{"formula": "amorphous-phase InGaZnO4", "case": "H atom (neighbours Zn at 1.63 Å (which has 3 O), Zn at 1.74 Å (3 O); nearest O at 2.91 and 2.92 Å; H at 2.21 Å) at an O vacancy holding two H (charge +1; as two H on metals; the missing O was bonded to 1 Ga and 3 Zn; nearest metals Zn at 1.8 Å, Zn at 1.9 Å, Zn at 2.6 Å, Ga at 3.1 Å and In at 3.4 Å)", "xc": "r²SCAN", "remark": "a learned potential made the glass; the structure isn't a minimum in HSE06; this form is never the stable one in HSE06", "s-channel spin population in the atom's projector augmented-wave sphere [electrons]": 0.027}